Computed values

1. InSc2N3 (P-3m1, No. 164), (10-10) face, 11.1 Å thick film: DFT (PBEsol) ⟨dNN⟩ 2.122 Å, geometric slab thickness excluding atomic radii 10.07 Å, minimum atomic pair distance r_min 1.991 Å
2. Si3GeSn2 (P3m1, No. 156): DFT (PBE) volume 25.9 Å³/atom
3. AlYN2 (R-3m, No. 166), (11-20) face, 4.8 Å thick film: HSE06 hybrid DFT ionisation energy 3.66 eV
4. rutile CrO2, (100) face, 8.8 Å thick film: DFT (PBEsol) work function φ 6.02 eV
5. NaAuTe (P63/mmc), (11-20) surface, 9.4 Å film: MS2 (remark: doubtful: it includes the strain energy of another functional's geometry) specific surface energy 0.19 J m⁻²
6. Al6Cu2Ru (P-3m1, No. 164): PET-MAD-S 1.6 (machine-learned potential) single-crystal elastic constant C44 46.57 GPa, Poisson's ratio (Hill) 0.299, vL (polycrystal) 6.189 km/s, polycrystalline transverse sound velocity 3.314 km/s, Debye temperature from elastic wave velocities 435.2 K
7. Y2ScGaN4 (R3m), (11-20) surface, 8.2 Å film: DFT (PBEsol) ⟨dNN⟩ 2.131 Å, geometric slab thickness excluding atomic radii 6.969 Å, minimum atomic pair distance r_min 1.925 Å
8. Ge5SSe2Te2 (Cm, No. 8), (010) face, 8.0 Å thick film: DFT (PBEsol) ⟨dNN⟩ 2.595 Å, geometric slab thickness excluding atomic radii 6.566 Å, minimum atomic pair distance r_min 2.365 Å
9. AlIn2Sb2As (Imm2, No. 44), (100) face, 8.8 Å thick film: r2SCAN+D3(BJ) (remark: doubtful: it includes the strain energy of another functional's geometry) specific surface energy 0.61 J m⁻²
10. BiCuOTe (P4/nmm, No. 129), (100) face, 6.1 Å thick film: DFT (PBE) (remark: doubtful) work function φ 3.63 eV
11. rutile SnO2, neutral interstitial H atom (H(i)), tin-rich, 24 atoms/cell: DFT-LDA (remark: doubtful: it includes the strain energy of another functional's geometry) defect formation enthalpy ΔHf -0.08 eV
12. argutite (GeO2), (110) face, 12.5 Å thick film: DFT (PBEsol) ionisation energy 7.92 eV
13. cotunnite-type ThS2, (001) face, 12.8 Å thick film: r2SCAN+D3(BJ) computed electronic band gap 1.94 eV
14. Al6CuRu2 (C2/m, No. 12), (100) face, 8.4 Å thick film: DFT (PBEsol) work function φ 3.89 eV
15. Ta5Si3 (Fmmm, No. 69), neutral Ta-on-Si antisite (Ta(Si)) (10-fold site), silicon-rich, 32 atoms/cell: DFT-LDA defect formation enthalpy ΔHf 4.55 eV
16. Hf2CN (P4/mmm, No. 123), neutral N-on-C antisite (N(C)), 32-atom simulation cell, with respect to the elemental phases: DFT (PBEsol) defect formation enthalpy ΔHf -1.77 eV
17. NiRu (R-3m, No. 166): DFT (PBEsol) DOS within ~0.2 eV of EF 1.431 states/eV per atom, Fermi velocity averaged over the Fermi surface 3.463 10⁵ m/s
18. GaYO3 (C2/m, No. 12), (001) face, 6.0 Å thick film: HSE06@PBE electron affinity 3.84 eV
19. Hf3S4Se2 (C2/m, No. 12), two-dimensional (2D) nanosheet, 2 layers thick: PBE0@PBE electron affinity 4.49 eV
20. Pb2K2Si2O7 (P-3, No. 147), (10-10) face, 14.9 Å thick film: r2SCAN meta-GGA ionisation energy 4.92 eV
21. Ga2CaAs2 (R-3m, No. 166), (11-20) face, 8.1 Å thick film: PW91 (remark: doubtful: it includes the strain energy of another functional's geometry) specific surface energy 0.69 J m⁻²
22. Ge3N4, slab cut parallel to the (0001) plane, roughly 8 Å in thickness, outermost N sites occupied by P: r2SCAN meta-GGA electron affinity 4.73 eV
23. MgCaC4 (Cm, No. 8), neutral C vacancy defect (Vac(C)) (site 4 of 4), 24-atom simulation cell, with respect to the elemental phases: r2SCAN meta-GGA (remark: doubtful: it includes the strain energy of another functional's geometry) defect formation enthalpy ΔHf 2.77 eV
24. TiHf2S3Se3 (P3m1, No. 156): MACE-MPA-0+D3(BJ) (machine-learned potential) single-crystal elastic constant C44 10.70 GPa, Poisson's ratio (Hill) 0.213
25. Si2CGe (R3m, No. 160), neutral Si-on-Ge antisite (Si(Ge)) (site 1 of 2), 32 atoms per supercell: rSCAN DOS within ~0.4 eV of EF 0.179 states/eV per atom
26. HfSi2N4 (Pm, No. 6): DFT-LDA computed largest eigenvalue gap in the neighborhood of the Fermi level 2.382 eV, computed HOMO-LUMO gap 2.382 eV
27. GaInSe2 (R3m, No. 160), two-dimensional (2D) nanosheet, 2 layers thick: PBE+D3 (remark: doubtful) electron affinity 4.73 eV
28. W2SSeTe2 (P3m1), Bi substituting for Te (site 2 of 2), 1 in 8: r2SCAN+rVV10 ΔE_sub 1.46 eV
29. SiGe (C2/m, No. 12), neutral interstitial Cu atom (Cu(i)), in-plane biaxial strain of -1%, (11-20) orientation (pseudocubic {110}), 36-atom simulation cell, Si-rich growth conditions: DFT (PBEsol) (remark: doubtful) defect formation enthalpy ΔHf 1.38 eV
30. bcc Ta, (110) face, 14.1 Å thick film: r2SCAN meta-GGA DOS within ~0.2 eV of EF 1.242 states/eV per atom
31. Sn2SiGeO8 (Immm, No. 71): DFT (PBE) harmonic average of the effective mass of holes over crystal directions 1.407 m0, Hill-averaged shear modulus GH 108.0 GPa, E_VRH 275.3 GPa, Γ-point frequency of the computational cell's topmost phonon branch 773.1 cm-1, ΔH_mix relative to SnSiO4 (Cmmm) and SnGeO4 (Cmmm) 3.166 meV/atom
32. Bi3SbSe3Te3, neutral Te vacancy defect (Vac(Te)) (next to 3 Bi) in a sheet, 20 atoms per supercell: RPBE computed largest eigenvalue gap in the neighborhood of the Fermi level 0.418 eV, computed HOMO-LUMO gap 0.206 eV